Calculated properties

compound & symmetry & method & remark & enthalpy of formation [eV atom⁻¹] \\
\hline
Al$_{12}$Ni$_{2}$Rh$_{6}$Ru$_{3}$Ir & Fmm2 & SevenNet-l3i5 (machine-learned potential) & - & -1.0 \\
Al$_{2}$LiNaS$_{4}$ & P3m1 & PET-MAD-S 1.6 (machine-learned potential) & - & -1.3 \\
LaY5Nb2O14 & C2/m & PBEsol & - & -3.5 \\
thortveitite-type cadmium pyroarsenate & C2/m & PBEsol & - & -1.2 \\
TiHfSrBaO$_{6}$ & Pmmm & PBEsol & - & -3.3 \\
HgZnCdMgTe$_{4}$ & Aem2 & PBEsol & - & -0.4 \\
ZnCuS$_{2}$ & P$\bar{4}$m2 & TPSS & doubtful: it includes the strain energy of another functional's geometry & -0.4 \\
Pb$_{2}$Si$_{2}$GeC$_{3}$ & Fmm2 & PBEsol & - & 0.8 \\
HfTaSe$_{4}$ & P2/m & LDA & doubtful: it includes the strain energy of another functional's geometry & -1.1 \\
Ga2AlInAs2Sb2 & Pm & PBE+D3(BJ) & doubtful: it includes the strain energy of another functional's geometry & -0.2 \\
MgKAs & P6$_{3}$mc & revPBE+D3 & doubtful: it includes the strain energy of another functional's geometry & -0.6 \\
AlScY$_{2}$N$_{4}$ & Cm & r²SCAN & doubtful: it includes the strain energy of another functional's geometry & -1.6 \\